DFT results

| Crystal | Symmetry | Case | Method | Remark | Result |
|---|---|---|---|---|---|
| low-density amorphous InGaZnO4 (5.24 g/cm³) | - | O atom (bonded to 1 In and 2 Ga at 1.79 to 2.21 Å), sample 2, generated by quenching, no defect introduced | r2SCAN meta-GGA | such values missed their lab check; a learned potential made the glass; the sign means little, as η is near 1 | ¹⁷O C_Q 4.28 MHz; electric field gradient asymmetry parameter 0.92 |
| CH2C adsorbed on Mo(321) | - | - | RPBE//rev-vdW-DF2 | the same calculation in rev-vdW-DF2 missed its lab check | formation energy referenced to gas-phase CH4 and H2 1.94 eV |
| one Y atom on free-standing monolayer 1H-WS2 with a vacancy of one W and all its six S neighbours | - | - | HSE06+rVV10 on r2SCAN+rVV10 geometries | not checked against measurements; the empty opening is metastable; leaving the opening costs more | Eb for penetration through the sheet, from the landing site 0.65 eV |
| V_N defect in the interface region of Si2N2O on Si(001) | - | 4.3 Å into the amorphous Si2N2O from interface 1, total charge +1, reaction: among the atoms of the N vacancy + H2, a step that breaks Si-Si and H-H and forms N-Si, Si-H, Si-H and Si-H | HSE06 + transition-state theory with a kT/h prefactor | one path at one site in one model; a more direct path may be much lower; the H2 is bound to the site; not checked against measurements | log10 k_−1 (k_−1 in s⁻¹, reverse step, ZPE-corrected) at 125 °C 0.4; log10 k_−1 (k_−1 in s⁻¹, reverse step, ZPE-corrected) at 400 °C 5.8 |
| single Cu adatom on W(110) with Ti in a quarter of its top layer | - | - | transition-state theory on PBEsol with r2SCAN+rVV10's prefactor | not checked against measurements; the added element's arrangement is assumed | rate constant k_hop(25 °C) per path, easiest direction 2900 s⁻¹; rate constant k_hop(100 °C) per path, easiest direction 180000 s⁻¹; rate constant k_hop(250 °C) per path, easiest direction 1.9e+07 s⁻¹; rate constant k_hop(400 °C) per path, easiest direction 2.6e+08 s⁻¹ |
| single Ru adatom at a B-type step on Ru(0001) | - | - | transition-state theory on PBEsol | the same calculation in r2SCAN+rVV10 missed its lab check on barriers; functionals disagree on its spin | hopping rate per path along the step edge, at its foot, at 25 °C 5.1 s⁻¹; hopping rate per path along the step edge, at its foot, at 100 °C 1000 s⁻¹; hopping rate per path along the step edge, at its foot, at 250 °C 410000 s⁻¹; hopping rate per path along the step edge, at its foot, at 400 °C 1.2e+07 s⁻¹ |
| Mn/Cu(100), single adatom at a close-packed step | - | - | GGA-PBEsol | the same calculation in r2SCAN+rVV10 missed its lab check on metal adatoms | energy change on adsorbing a free atom at the step's foot (negative if bound) -3.591 eV |
| W(CO)6 adsorbed on amorphous HfO2 with 6.7 OH per nm² | - | coverage 0.84 per nm², intact | r2SCAN+rVV10 | one small patch, and a learned potential made the glass | Q_Bader(adsorbate), net -0.03 e; change in vacuum level on adsorption -0.03 eV |
| first transition state in the aqueous cleavage of the Si-Ge bond of Si(OSiH3)(GeH3)2-GeH3 (a cluster model of SiGe under its native oxide) by HF | - | 3 further explicit waters, etchant at 1 mol/L, associative path; at this point: Si-F forms and 2 H transfers | B3LYP-D4/C-PCM | - | Si–Ge_LG distance (LG: leaving group) 2.401 angstrom; magnitude of the unstable-mode frequency 509 1/cm; length of the forming Si–F bond 1.993 angstrom; angle between the incoming and leaving groups at the reaction center 86 ° |
| acetic acid on the clean In0.5Ga0.5As(110) surface | - | non-dissociative adsorption, θ = 0.69 nm⁻² | rev-vdW-DF2//r2SCAN+rVV10 | the same calculation in r2SCAN+rVV10 missed its lab check; the alloy is an ordered stand-in | adsorption energy (negative if bound) -0.83 eV |
| BAs | No. 216 | glide on (111) with slip vector 1/2[1-10], shuffle-type slip, 2×10²⁰ h⁺/cm³ of free carriers | r2SCAN meta-GGA | not checked against measurements | unstable SFE with both in-plane and out-of-plane relaxation 2948 mJ/m²; fractional slip displacement at the energy maximum, with lateral as well as normal relaxation 0.5 |
| fcc Ir(111) surface with one S adatom per surface cell | - | slab supercell with a 102 Å² surface area per side | PBEsol with spin–orbit coupling + Boltzmann transport | the same calculation in r2SCAN missed its lab check | diffusivity of surface scattering, 1 - p (0 if perfectly specular) 0.680; resistivity increase due to surface scattering times film thickness, per surface, for thick films 4.23 μΩ cm nm; diffuse surface scattering cross section per defect 18.9 Å²; defect-induced increase in the resistivity-thickness product, scaled to a defect density of 1 nm⁻² 1.18 μΩ cm nm |